Simulation summary

Formula  Symmetry  Case  Theory  Remark  Result
NH2 on Cl- and NH-terminated β-Si3N4(0001) (6.0 and 6.0 per nm², respectively)  -  coverage 0.67 per nm², intact  r2SCAN+rVV10  not checked against measurements; at best metastable, as a reacted form is lower in r2SCAN+rVV10  ΔE_ads (negative means binding) -0.17 eV
elementary step AlI3* → AlI2* + I* on IrAl(110) (Al/Ir termination, Cl precoverage 7.8 nm⁻²)  -  1.02 nm² cell  harmonic transition-state theory on rev-vdW-DF2  this method missed its lab check on clean surfaces' barriers; the layer rearranges into a higher form than its reference, and a lower one may exist; the barrier may be too high, as the path starts above the reactants' lowest state; the saddle is mainly another motion than the bond's breaking; may be too fast, as any rise to the separated fragments isn't counted  log10 of the forward rate coefficient in s⁻¹ at 200 °C 7.5; log10 of the forward rate coefficient in s⁻¹ at 300 °C 8.4; log10 of the forward rate coefficient in s⁻¹ at 400 °C 9.0
body-centered cubic Ta  -  V_Ta-Zn_Ta pair, in the lowest form on its migration path  DFT-PBEsol  a rival form or path lies close; this method missed its lab check  Ω_rel -11.7 Å3
zinc-blende GaP  F-43m  interstitial P, net spin 0 μB at charge +1 and 1 μB at charge 0, in a metastable form at charge 0  DD-r2SCAN  the carrier changes its orbital on the way; such barriers missed their lab check, and real ones can be far lower  nonradiative hole capture barrier in the Marcus approximation, charge state 0 before capture 0.76 eV
ZrN  Fm-3m  in shear on (001) along [100], other stresses relaxed  DFT-r2SCAN  -  Zr-N bond length (most elongated bond of this type) under a shear strain of 17.5% 2.350 Å; Zr-N bond length (most elongated bond of this type) under a shear strain of 21% 2.382 Å; Zr-N bond length (most elongated bond of this type) under a shear strain of 24.5% 2.423 Å; Zr-N bond length (most elongated bond of this type) under a shear strain of 28% 2.478 Å; Zr-N bond length (most elongated bond of this type) under a shear strain of 30.4% 2.526 Å; Zr-N bond length (most elongated bond of this type) under a shear strain of 31.5% 2.553 Å
m-ZrO2  -  Ni_i, charge +2  DFT-HSE06  -  minimum principal value of the onsite force-constant tensor Φ_ii of the nickel atom 10.8 eV/Å²; Ni self-force constant in the principal direction of intermediate stiffness 34.2 eV/Å²; on-site force constant of Ni along the stiffest direction 37.2 eV/Å²
CH3 adsorbate on Ir(211) with an existing adlayer of 1.6 C5H4Me per nm²  -  1.82 nm² cell  rev-vdW-DF2  -  closest C(ads)–Ir(surf) contact 2.10 Å; closest H(ads)–Ir(surf) contact 1.88 Å; d_max(C-H) within the adsorbate 1.19 Å
amorphous InZnO_x (In/Zn = 1/1)  -  In atom (bonded to 5 O; 2.72 Å from the defect) at interstitial H (charge +1; as a hydroxyl; nearest metals Zn at 2.5 Å, Zn at 2.5 Å, Zn at 2.5 Å, In at 2.7 Å and In at 2.8 Å)  DFT-r2SCAN  not checked against measurements; a learned potential made the glass; includes a lasting rearrangement of the glass; without the cell's charged background, about 0.2 eV higher per unit of positive charge; with the core hole its sign may differ  initial-state chemical shift of the In 1s binding energy from its mean in the defect-free film 0.12 eV; In 1s binding energy shift in the initial-state approximation, relative to the same atom without the defect 0.12 eV
Rh  Fm-3m, No. 225  As randomly substituted for Rh, 12.0 per 100 lattice sites  DFT-PBEsol  -  atomic RMSD from ideal lattice sites 0.12 Å; maximum principal strain of any cell against the equal-volume ideal crystal, uncertainty up to 2 percentage points 0.5 %
amorphous InGaZnO_x (In/Ga/Zn molar ratio 2/1/1)  -  O atom (bonded to 2 In and 1 Ga; to 3 In and 1 Ga without the defect; 3.10 Å from the defect) at interstitial H (charge -1; as H on metal; nearest metals In at 1.8 Å, In at 2.1 Å, In at 2.8 Å, Ga at 3.1 Å and In at 3.2 Å)  DFT-r2SCAN  not checked against measurements; a learned potential made the glass; usually not the lowest form at this charge; without the cell's charged background, about 0.2 eV higher per unit of positive charge; with the core hole its sign may differ  initial-state chemical shift of the O 1s binding energy from its mean in the defect-free film -0.31 eV; O 1s binding energy shift in the initial-state approximation, relative to the same atom without the defect -0.26 eV
Ga in place of one Ti atom 5.1 Å below the Si/Ti-terminated Ti5Si3(0001) surface  -  -  BEEF-vdW on rescaled rev-vdW-DF2 geometries  the same calculation in rev-vdW-DF2 missed its lab check on pure metals  formation energy of substitutional Ga at the Ti site relative to GaH3(g) − 3/2 H2(g) and Ti(s) 0.42 eV
Ge  -  F_i-V_Ge pair, at the measured lattice, charge 0, spin 1/2, about Cs symmetry, nucleus: F with 1 Ge at 1.81 Å, part of the defect, 2.8 Å from the atom with the most spin  DFT-HSE06  sensitive to the k-mesh; in a test radical the isotropic part was over 25% off the all-electron value  smallest-magnitude principal value of the ¹⁹F hyperfine tensor 102 MHz; principal fluorine-19 hyperfine coupling of intermediate magnitude 104 MHz; principal fluorine-19 hyperfine coupling of greatest magnitude 201 MHz; core-electron contribution A_1c to the ¹⁹F Fermi contact term -21.6 MHz
decomposition of surface-bound CH3CH2I to surface-bound CH2CH2I and H on Ru(0001) with 2.0 coadsorbed CH2CHCHCH2 per nm²  -  1.02 nm² cell  harmonic transition-state theory on optB88-vdW//rev-vdW-DF2  the same calculation in rev-vdW-DF2 missed its lab check on clean surfaces' barriers; any barrier to entering the layer is left out; the saddle is mainly another motion than the bond's breaking; further bonds break past the saddle  log10 of the reactive sticking coefficient at 300 °C, neglecting site blocking by the layer 0.0
second transition state of water attack on the SiGe model cluster GeF3-SiH3 in aqueous solution (Ge–Si cleavage pathway)  -  3 further explicit waters, in pure water, associative path; at this point: Ge-Si breaks and H transfer  ωB97M-V/SMD//B3LYP-D4  -  bond order (Wiberg) of the Ge–Si linkage to the departing fragment 0.40; IAO charge on the central Ge atom 1.65 e; intrinsic atomic orbital (IAO) charge of the departing silicon 0.56 e
hydroxylated monoclinic HfO2(-111), with 2.3 terminal OH and 2.3 bridging OH per nm²  -  reaction O-H* + BCl3 → O-BCl2* + HCl (first ligand exchange), 1.31 nm² cell  r2SCAN+rVV10  other bonds change too; the saddle may be that of another motion  ZPE contribution to E_a (from the adsorbed state) -0.13 eV
(101) face of alpha-cristobalite SiO2 with 2.4 O-bound trimethylsilyl groups and 2.4 OH groups per square nanometre  -  O atom (in O2S; bonded to S) of reacted SO2 (turned into CH3O2S (with CH3 from the slab, on Si)), coverage 0.61 per nm²  r2SCAN+rVV10  one of several forms of this termination; other products may be lower  bond length d(O-S) 1.47 Å; height above the topmost non-hydrogen atom of the adsorbate-free surface 1.0 Å
AlN  -  Hf_Al-Ge_Al pair, in its lowest form at each charge  DFT-HSE06  not checked against measurements  charge-state -1 relaxation volume, Fermi level pinned to the valence band edge 15.6 Å3; relaxation volume at charge -1, Fermi level at the bottom of the conduction band 8.6 Å3; slope of defect formation energy vs. (001) biaxial tensile strain, charge state -1, Fermi level at VBM -383 meV/%; lowest slope of formation energy vs. tensile strain among defect orientations, uniaxial stress along [100], charge -1, Fermi level at the valence band maximum -137 meV/%; formation energy change per unit tensile strain under [100] uniaxial stress, highest value over orientations, q = -1, E_F at the valence band maximum -135 meV/%
Si_2Ge≡Ge• dangling bond with added F, near the SiO2/relaxed Si0.5Ge0.5(001) interface  -  0.5 Å into the Si0.5Ge0.5 from interface 2  DFT-HSE06  one site in one model; the site was built around H, so may be tight; a lower structure may be missing; not checked against measurements  passivation energy referenced to molecular F2 (negative = exothermic, E_F at mid-gap of Si0.5Ge0.5) -3.70 eV; defect passivation reaction energy from HF evolving 1/2 H2, exothermic negative, E_F at midgap of Si0.5Ge0.5 -0.79 eV
the aqueous cleavage of the Si-O bond of Si(NH2)2(OH)-OSiH3 (a cluster model of silicon oxynitride) by HF with H3PO4  -  3 further explicit waters, etchant at 1 mol/L, its parts already together, associative path  r2SCAN-D4/SMD//B3LYP-D4  this method missed its lab check  Gibbs free energy of the fourth intermediate (adduct) relative to the separated reactants at 25 °C -80.2 kJ/mol; Gibbs free energy at 25 °C of adduct intermediate Int5 referenced to the infinitely separated reactants -69.6 kJ/mol; Gibbs energy of the sixth activated complex (Si-O cleavage) minus the summed Gibbs energies of the isolated reactants at 25 °C -45.9 kJ/mol; ΔG_PC relative to isolated reactants (T = 25 °C) -83.7 kJ/mol
bare tetragonal SrTiO3(001), TiO2-ended  -  ordered monolayer of the alcohol C18H38O (R-OH → RO* + H*, R = octadecyl, H* on a surface anion)  BEEF-vdW on rev-vdW-DF2 geometries  this kind of calculation missed its lab check; at one density or more, protons moved, so the layer isn't quite the equation's product  most favorable packing density by energy per molecule (3.3 or 4.95) 3.30 molecules/nm²
AuAl2  Fm-3m, No. 225  Rh_Al, rich limits set by the pure elements or spontaneous vacancies, ignoring other compounds  PBEsol on r2SCAN geometries  not checked against measurements  Rh impurity formation energy in the Au-rich limit, referenced to bulk Rh 0.45 eV; Rh impurity formation energy in the Al-rich limit, referenced to bulk Rh 1.13 eV
one additional F atom incorporated in an amorphous Cu50Ta50 matrix  -  in one cell, at the most stable site, with nearby atoms Ta 2.11, Ta 2.15, Ta 2.24, Ta 2.57 Å away  DFT-r2SCAN  a learned potential made the glass  wavenumber of the lowest of three localised fluorine modes in a rigid host 218 cm^-1; frequency of the second-lowest of the three fluorine vibrational modes with the host held fixed 343 cm^-1; frequency of the highest of three localized F vibrations with the host held fixed 373 cm^-1
peracetic acid oxidation of the Ge-H bond of the germanium model cluster Ge(GeH3)F2-H in water  -  3 further explicit waters, etchant at 1 mol/L, an alternative to the lowest path found, one-step oxidation  ωB97M-V/SMD//B3LYP-D4  this method missed its lab check; probably too high, as this functional overestimates saddles with a long O-O bond; ωB97M-V's barriers for Ge and SiGe are far above those from measured etch rates  maximum Gibbs energy rise from the reactants or any minimum to a later transition state at 25 °C 138.7 kJ/mol
amorphous InGaZnO_x (In/Ga/Zn molar ratio 1/3/6)  -  O atom (bonded to 1 In, 1 Ga and 2 Zn; 3.89 Å from the defect) at an O vacancy with one H 3.6 Å away (charge -1; as H on metal; the missing O was bonded to 4 Zn; the metals nearest to the vacant site are Zn at 1.6 Å, In at 1.6 Å, Zn at 1.9 Å, Zn at 3.3 Å and Zn at 3.5 Å)  DFT-r2SCAN  such values missed their lab check; a learned potential made the glass; metals trap two of the electrons, and in HSE06 such forms are almost never as stable as charge +1  electric quadrupole coupling constant C_Q of the O-17 nucleus -3.32 MHz; asymmetry η_Q of the quadrupole coupling tensor 0.71
zincblende SiC  -  Au_Si, 3C polytype, charge 0, spin 3/2, about Td symmetry, nucleus: Si with 4 C at 1.88 to 1.89 Å, 6.18 Å from the atom with the most spin, mean of 12 alike  DD-PBE0 on HSE06 geometries  the isotropic part lacks core polarization  isotropic HFCC of ²⁹Si -0.57 MHz; anisotropic HF interaction constant b for ²⁹Si (defined by A∥ = a + 2b) -0.33 MHz
aqueous H2O attack on the Si-O bond of the Si(C2H5)(CH3)2-OSiH3 cluster (silylated oxide or low-k film model)  -  3 further explicit waters, in pure water, direct path with no adduct  LC-ωPBE-D3(BJ)/SMD//B3LYP-D4  this method missed its lab check  G(reactant complex) − G(separated reactants) at 25 °C 20.2 kJ/mol; Gibbs energy of the transition state relative to the separated reactants (Si-O forms and Si-O breaks, 25 °C) 137.2 kJ/mol; ΔG_PC relative to isolated reactants (T = 25 °C) 29.2 kJ/mol
amorphous InGaO_x (In/Ga = 1/2)  -  H atom (neighbours Ga at 1.58 Å (which has 3 O); nearest O at 2.69 and 2.90 Å) at an O vacancy holding one H (charge 0; as H on metal; the missing O was bonded to 1 In and 2 Ga; nearest metals Ga at 1.7 Å, In at 2.1 Å, Ga at 2.4 Å, In at 3.0 Å and Ga at 3.6 Å)  DFT-r2SCAN  not checked against measurements; a learned potential made the glass; it may ionize in a larger cell; this form is never the stable one in HSE06  one-third of the trace of the ¹H hyperfine tensor 71.7 MHz; ¹H hyperfine coupling tensor principal component (smallest in magnitude) 67.1 MHz; ¹H hyperfine coupling tensor principal component (intermediate in magnitude) 69.2 MHz; strongest principal hyperfine coupling to the hydrogen-1 nucleus 78.7 MHz
SiO2 on the polar faces of 4H-SiC  -  C vacancy (charge +2; 1.3 Å into the 4H-SiC from the interface at the Si face (0001) of 4H-SiC; nearest its centre are O at 0.3 Å, Si at 1.9 Å and Si at 2.0 Å) in a stack  PBEsol on HSE06 geometries  atoms' shifts narrowly missed their lab check; one small model of the interface; atoms move off their sites  Si 2p ΔBE due to the defect (initial state, single atom, r = 3.6 Å from the defect centre) 0.74 eV
HfO2/SiO2 gate stack on Si(001)  -  O atom (bonded to 2 Hf at 1.95 to 2.06 Å with an angle of 107°; 2.0 Å from the defect's centre; 3.1 Å into the amorphous HfO2 from the SiO2/HfO2 interface nearest the channel's upper face) at an O vacancy (charge +2; 4.5 Å into the amorphous HfO2 from the SiO2/HfO2 interface nearest the channel's upper face) in a stack  DFT-HSE06  one small model of the interface; includes a wider rearrangement of the stack  ground-state intrinsic atomic orbital charge q_IAO of O -0.78 e
Pb2ZrTiO6  R3m  Cr on Pb's site, on the 3a site with 9 O neighbours at a mean 2.77 Å, in the growth that favours it most, with chemical potentials relative to the elements of -2.4 eV for Cr and 0 eV for Pb  r2SCAN with HSE06 band edges  a lower state may be missing; not checked against measurements  defect formation energy at the valence band maximum (q = -4) 17.58 eV; defect formation energy at mid-gap 1.93 eV
MgO  Fm-3m  Pt on Mg's site, charge -2, atom: Pt with 4 O at 2.03 to 2.56 Å and 5 Mg at 2.34 to 2.60 Å, part of the defect  r2SCAN ΔSCF  such values missed their lab check, which had only other elements  ΔE_B(Pt 4f) relative to Pt_Mg (q = +2) -7.41 eV; Pt 4f initial-state CLS vs. Pt_Mg (q = +2) -7.88 eV; Pt 4f XPS shift due to final-state effects (referenced to platinum substituting for magnesium in the +2 charge state) 0.47 eV
short-circuited ZrB2(0001)/Hf0.5Zr0.5O2(001)/ZrB2(0001) capacitor with a polar Pca2_1 film and Zr-terminated electrodes  -  8 cation planes thick, ordered alloy, AlB2-type ZrB2 strained to fit the film, abrupt single-domain model, polarization counted from cubic fluorite, polarized from bottom to top, with one O moved from the film's outermost layer into the electrode at the bottom interface, one per 79 Å², neutral cell  RPBE on r2SCAN+rVV10 geometries  the same calculation in r2SCAN+rVV10 missed its lab check; the film became distorted at an interface  film-to-electrode O transfer energy ΔE 7.74 eV